Calculated properties

We ran r2SCAN meta-GGA on trigonal cesium ruthenium fluoride (Cs2RuF6) (space group P-3m1, no. 164) and found that its net spin moment is 0.22 Bohr magnetons per atom.